DFT results

CuSO₄ (copper sulphate), N_O defect (1-fold site) in a sheet, 1 out of 16 | SOGGA (remark: not the ground state; doubtful: it includes the strain energy of another functional's geometry) | substitution energy 3.46 eV
Sc₆PdSi₂ (No. 157) | PBEsol (remark: doubtful: the cell's symmetry or starting geometry may have kept it from a lower structure) | DOS within ~0.4 eV of EF 1.313 states/eV per atom
Mo₃Zn₂N (No. 213), P_N defect, 1 out of 4 | LDA (remark: doubtful: it includes the strain energy of another functional's geometry) | substitution energy 2.32 eV
Cu₂HgSnSe₂Te₂ (No. 42), neutral Vac_Cu defect, 32-atom host supercell | BEEF-vdW | DOS within ~0.4 eV of EF 0.345 states/eV per atom